Computed values

interstitial H near the interface of monoclinic HfO2(001) on amorphous SiO2, 3.4 Å into the amorphous SiO2 from interface 2, bonded to 1 O at charge +1, bonded to 1 Si at charge -1 by HISS (remark: one site in one model; a metastable level in HSE06; the same calculation in HSE06 missed its lab check) -> trap level E<sub>t</sub>(0/-1) above E<sub>V</sub> of monoclinic HfO<sub>2</sub> 3.31 eV